Compound  Case  Functional  Remark  Result
amorphous indium-gallium oxide (1:2 In:Ga)  O atom (bonded to 2 In and 1 Ga at 1.78 to 2.12 Å), quenched structure 8, no defects  LAK on r2SCAN geometries  such values missed their lab check; a learned potential made the glass  quadrupole coupling C_Q of ¹⁷O 5.14 MHz
amorphous Ga-Zn oxide (Ga:Zn = 2:1)  O atom (bonded to 2 Ga and 1 Zn; 1.62 Å from the defect) at interstitial H (charge +1; as a hydroxyl; nearest metals Ga at 2.4 Å, Zn at 2.5 Å, Zn at 2.6 Å, Ga at 2.7 Å and Ga at 3.0 Å)  DFT (r2SCAN)  such values missed their lab check; a learned potential made the glass; includes a lasting rearrangement of the glass  quadrupole coupling C_Q of ¹⁷O 3.89 MHz; field-gradient asymmetry η 0.80
amorphous In-Zn oxide (In:Zn = 1:2)  O atom (bonded to 4 Zn at 1.94 to 2.07 Å), defect-free, quenched sample 5  r2SCAN with semicore states  such values missed their lab check; a learned potential made the glass  quadrupole coupling C_Q of ¹⁷O -3.15 MHz
amorphous indium-gallium oxide (2:1 In:Ga)  O atom (bonded to 3 In and 1 Ga at 2.03 to 2.18 Å), quenched structure 5, no defects  LAK on r2SCAN geometries  such values missed their lab check; a learned potential made the glass  quadrupole coupling C_Q of ¹⁷O -1.89 MHz
amorphous phase of In-Ga-Zn-O with 5:1:6 cation stoichiometry  O atom (bonded to 3 In and 1 Zn; 3.84 Å from the defect) at interstitial H (charge -1; as a hydroxyl; nearest metals Zn at 2.4 Å, Zn at 2.4 Å, Zn at 2.4 Å, Ga at 2.6 Å and In at 2.7 Å)  LAK on r2SCAN geometries  such values missed their lab check; a learned potential made the glass; it may ionize in a larger cell; metals trap two of the electrons, and in HSE06 such forms are almost never as stable as charge +1; includes a lasting rearrangement of the glass; the sign means little, as η is near 1  quadrupole coupling C_Q of ¹⁷O 1.96 MHz
amorphous In-Ga oxide (In:Ga = 3:1)  O atom (bonded to 3 In and 1 Ga at 1.86 to 2.45 Å), defect-free, quenched sample 7  LAK on r2SCAN geometries  such values missed their lab check; a learned potential made the glass  quadrupole coupling C_Q of ¹⁷O 2.32 MHz
amorphous In-Ga oxide (In:Ga = 1:5)  O atom (bonded to 3 Ga; 2.45 Å from the defect) at an O vacancy with two H 4.2 and 7.2 Å away (charge +2; as one H on metal and a hydroxyl; the missing O was bonded to 3 Ga; the metals nearest to the vacant site are Ga at 1.9 Å, Ga at 2.2 Å, Ga at 2.3 Å, Ga at 3.0 Å and Ga at 3.0 Å)  DFT (r2SCAN)  such values missed their lab check; a learned potential made the glass  quadrupole coupling C_Q of ¹⁷O 4.72 MHz; field-gradient asymmetry η 0.85
amorphous phase of In-Ga-Zn-O with 3:2:1 cation stoichiometry  O atom (bonded to 2 In and 1 Ga at 1.85 to 2.10 Å), quenched structure 4, no defects  r2SCAN with semicore states  such values missed their lab check; a learned potential made the glass  quadrupole coupling C_Q of ¹⁷O 5.83 MHz
amorphous In-Ga-Zn oxide (In:Ga:Zn = 1:4:1)  O atom (neighbours Ga at 1.85 Å (which has 5 O), Ga at 2.00 Å (6 O), In at 2.13 Å (6 O); 2.84 Å from the defect) at interstitial H (charge -1; as H on metal; nearest metals Ga at 1.5 Å, Ga at 2.6 Å, Ga at 2.6 Å, In at 2.9 Å and Zn at 3.2 Å)  DFT (r2SCAN)  such values missed their lab check; a learned potential made the glass; usually not the lowest form at this charge; includes a lasting rearrangement of the glass  quadrupole coupling C_Q of ¹⁷O 4.48 MHz; field-gradient asymmetry η 0.88
amorphous phase of In-Ga-Zn-O with 10:1:1 cation stoichiometry  O atom (bonded to 4 In; 2.94 Å from the defect) at an O vacancy holding one H (charge +1; as H on metal; the missing O was bonded to 4 In; nearest metals In at 2.0 Å, In at 2.5 Å, In at 2.6 Å, In at 3.4 Å and In at 4.2 Å)  DFT (r2SCAN)  such values missed their lab check; a learned potential made the glass  quadrupole coupling C_Q of ¹⁷O -4.21 MHz; field-gradient asymmetry η 0.49
amorphous indium-zinc oxide (5:1 In:Zn)  O atom (bonded to 3 In; 3.26 Å from the defect) at an O vacancy holding one H (charge +1; as H on metal; the missing O was bonded to 3 In; nearest metals In at 2.1 Å, In at 2.3 Å, In at 2.4 Å, Zn at 3.1 Å and In at 3.8 Å)  HSE06 on r2SCAN geometries  such values missed their lab check; a learned potential made the glass  quadrupole coupling C_Q of ¹⁷O -5.23 MHz
amorphous Ga<sub>2</sub>O<sub>3</sub>  O atom (of a hydroxyl; neighbours Ga at 1.90 Å (which has 5 O), Ga at 2.10 Å (6 O); H at 0.973 Å; 0.97 Å from the defect) at interstitial H (charge +1; as a hydroxyl; nearest metals Ga at 2.3 Å, Ga at 2.6 Å, Ga at 2.7 Å, Ga at 2.7 Å and Ga at 2.9 Å)  LAK on r2SCAN geometries  such values missed their lab check; a learned potential made the glass  quadrupole coupling C_Q of ¹⁷O -6.40 MHz; field-gradient asymmetry η 0.66
amorphous gallium-zinc oxide (5:1 Ga:Zn)  O atom (bonded to 2 Ga and 2 Zn; 3.97 Å from the defect) at an O vacancy holding one H (charge +1; as H on metal; the missing O was bonded to 3 Ga; nearest metals Ga at 1.6 Å, Ga at 2.0 Å, Ga at 3.0 Å, Ga at 3.1 Å and Zn at 3.3 Å)  DFT (r2SCAN)  such values missed their lab check; a learned potential made the glass; includes a lasting rearrangement of the glass; the sign means little, as η is near 1  quadrupole coupling C_Q of ¹⁷O 2.64 MHz; field-gradient asymmetry η 0.93
amorphous phase of In-Ga-Zn-O with 3:1:1 cation stoichiometry  O atom (bonded to 1 In and 2 Ga at 1.85 to 2.16 Å), quenched structure 8, no defects  LAK on r2SCAN geometries  such values missed their lab check; a learned potential made the glass  quadrupole coupling C_Q of ¹⁷O 5.98 MHz
amorphous gallium-zinc oxide (1:2 Ga:Zn)  O atom (bonded to 4 Zn at 1.94 to 2.10 Å), quenched structure 3, no defects  LAK on r2SCAN geometries  such values missed their lab check; a learned potential made the glass  quadrupole coupling C_Q of ¹⁷O -1.93 MHz
amorphous phase of In-Ga-Zn-O with 2:1:3 cation stoichiometry  O atom (bonded to 2 In and 1 Ga; 2.72 Å from the defect) at interstitial H (charge -1; as a hydroxyl; nearest metals In at 2.3 Å, In at 2.5 Å, Zn at 2.5 Å, Zn at 2.6 Å and Zn at 2.7 Å)  DFT (r2SCAN)  such values missed their lab check; a learned potential made the glass; metals trap two of the electrons, and in HSE06 such forms are almost never as stable as charge +1  quadrupole coupling C_Q of ¹⁷O 4.37 MHz; field-gradient asymmetry η 0.30
amorphous phase of In-Ga-Zn-O with 2:3:1 cation stoichiometry  O atom (bonded to 2 In and 1 Ga; 3.25 Å from the defect) at an O vacancy holding one H (charge +1; as H on metal; the missing O was bonded to 1 In, 1 Ga and 1 Zn; nearest metals In at 1.7 Å, Zn at 2.1 Å, Ga at 2.4 Å, In at 3.2 Å and In at 3.4 Å)  LAK on r2SCAN geometries  such values missed their lab check; a learned potential made the glass; includes a lasting rearrangement of the glass  quadrupole coupling C_Q of ¹⁷O 3.38 MHz
amorphous In-Ga-Zn oxide (In:Ga:Zn = 4:1:1)  O atom (bonded to 2 In and 1 Ga at 1.84 to 2.10 Å), defect-free, quenched sample 5  r2SCAN with semicore states  such values missed their lab check; a learned potential made the glass  quadrupole coupling C_Q of ¹⁷O 6.09 MHz
amorphous phase of In-Ga-Zn-O with 1:1:4 cation stoichiometry  O atom (bonded to 1 Ga and 3 Zn; 2.71 Å from the defect) at an O vacancy with one H 2.1 Å away (charge -1; as H on metal; the missing O was bonded to 1 Ga and 2 Zn; the metals nearest to the vacant site are Ga at 1.5 Å, Zn at 1.6 Å, Zn at 1.9 Å, Ga at 3.3 Å and Zn at 3.4 Å)  HSE06 on r2SCAN geometries  such values missed their lab check; a learned potential made the glass; it may ionize in a larger cell; metals trap two of the electrons, and in HSE06 such forms are almost never as stable as charge +1  quadrupole coupling C_Q of ¹⁷O 2.06 MHz
amorphous phase of In-Ga-Zn-O with 5:1:3 cation stoichiometry  O atom (bonded to 2 Ga and 2 Zn; 3.86 Å from the defect) at interstitial H (charge +1; as a hydroxyl; nearest metals Zn at 2.3 Å, Zn at 2.4 Å, Zn at 2.6 Å, In at 2.8 Å and Zn at 3.0 Å)  DFT (r2SCAN)  such values missed their lab check; a learned potential made the glass  quadrupole coupling C_Q of ¹⁷O 1.55 MHz; field-gradient asymmetry η 0.36
amorphous InGaZnO<sub>4</sub> generated with a cooling rate of 3 K/ps  O atom (bonded to 1 Ga and 2 Zn; to 1 Ga and 3 Zn without the defect; 2.63 Å from the defect) at an O vacancy with one H 3.4 Å away (charge -1; as H on metal; the missing O was bonded to 2 Ga and 2 Zn; the metals nearest to the vacant site are Zn at 1.3 Å, Zn at 1.6 Å, Ga at 2.3 Å, In at 2.8 Å and Ga at 3.2 Å)  LAK on r2SCAN geometries  such values missed their lab check; a learned potential made the glass; it may ionize in a larger cell; metals trap two of the electrons, and in HSE06 such forms are almost never as stable as charge +1  quadrupole coupling C_Q of ¹⁷O -2.94 MHz
amorphous indium-zinc oxide (2:1 In:Zn)  O atom (bonded to 3 In and 1 Zn; 3.96 Å from the defect) at interstitial H (charge -1; as a hydroxyl; nearest metals Zn at 2.2 Å, In at 2.3 Å, In at 2.4 Å, In at 2.6 Å and Zn at 2.7 Å)  DFT (r2SCAN)  such values missed their lab check; a learned potential made the glass; it may ionize in a larger cell; metals trap two of the electrons, and in HSE06 such forms are almost never as stable as charge +1; includes a lasting rearrangement of the glass  quadrupole coupling C_Q of ¹⁷O 3.30 MHz; field-gradient asymmetry η 0.49
amorphous indium-zinc oxide (1:3 In:Zn)  O atom (bonded to 3 In and 1 Zn at 1.88 to 2.36 Å), quenched structure 6, no defects  r2SCAN with semicore states  such values missed their lab check; a learned potential made the glass  quadrupole coupling C_Q of ¹⁷O 3.01 MHz
amorphous gallium-zinc oxide (1:1 Ga:Zn)  O atom (bonded to 1 Ga and 2 Zn; 3.37 Å from the defect) at an O vacancy with one H 3.9 Å away (charge -1; as H on metal; the missing O was bonded to 3 Ga; the metals nearest to the vacant site are Ga at 1.3 Å, Ga at 1.5 Å, Zn at 1.8 Å, Zn at 3.2 Å and Zn at 3.3 Å)  DFT (r2SCAN)  such values missed their lab check; a learned potential made the glass; metals trap two of the electrons  quadrupole coupling C_Q of ¹⁷O 4.81 MHz; field-gradient asymmetry η 0.37